2×1 reconstruction of Ge(100) saturated with one H per dimer atom, compared against amorphous SiO₂ carrying 4.1 OH per nm², initial uptake of Si2H6 with no inhibitor, precursor pressure at the surface 10 Pa
functional: transition-state theory on HSE06-D3(BJ)//r2SCAN+rVV10 (no better than guessing on published processes)
remark: r2SCAN+rVV10 missed its lab check on sticking probabilities; first steps on ideal surfaces, not a film's selectivity; one patch of a glass that a learned potential made; the slab has a lower form; this approach missed its lab check on selectivity
log10 of the ratio of the uptake rate on H-terminated Ge to that on SiO₂ at 400 °C: -1.1
log10 of the ratio of the uptake rate on H-terminated Ge to that on SiO₂ at 500 °C: -0.7
log10 of the ratio of the uptake rate on H-terminated Ge to that on SiO₂ at 600 °C: -0.3

bare ruthenium(10-10), reaction Hf(NMe2)4 → Hf(NMe2)3* + NMe2* (Hf(NMe2)4 = tetrakis(dimethylamido)hafnium) at a full inhibitor layer of aniline (bound by aniline → C6H6N* + ½ H2; 3.3 per nm²), supercell area of 0.92 nm²
functional: r2SCAN+rVV10
remark: not checked against measurements; r2SCAN+rVV10's magnetism here may be an artefact; the inhibitors move aside, over an unknown barrier
apparent barrier (transition state vs. separated reactants): 1.79 eV
change in transition-state energy on inhibition, inhibited minus uninhibited, most favourable site on each surface: 5.80 eV
E(adsorbed products) − E(separated reactants): 1.32 eV

bare TiN(100) surface, reaction Mo(CO)6 → Mo(CO)5* + CO* at a full inhibitor layer of (dimethylamino)dimethyl(octyl)silane (bound by SiMe2(nOct)(NMe2) → SiC12H28N* + ½ H2; 1.1 per nm²), surface cell area 1.78 nm², p = 10 Pa
functional: transition-state theory on rev-vdW-DF2//r2SCAN+rVV10
remark: not checked against measurements; from a constrained structure, not a true saddle; its electronic state is in doubt; the product can fall back, so it assumes a further step that takes 1 s; with estimated vibrations
base-10 logarithm of the per-site net rate in s⁻¹ at 150 °C, assuming no competing reactions: -8.5
base-10 logarithm of the per-site net rate in s⁻¹ at 250 °C, assuming no competing reactions: -9.9
base-10 logarithm of the per-site net rate in s⁻¹ at 350 °C, assuming no competing reactions: -10.8

amorphous Si3N4 with 4.3 NH2 and 4.3 NH per nm², carrying the product of N-H* + Ru(dmpd)2 → N-Ru(dmpd)* + Hdmpd, H2 adsorbed, 1.16 nm² cell
functional: r2SCAN+rVV10
remark: not checked against measurements; one patch of a glass that a learned potential made; the precursor's own reaction is doubtful; the slab has a lower form
molecular E_ads, negative for exothermic adsorption: -0.18 eV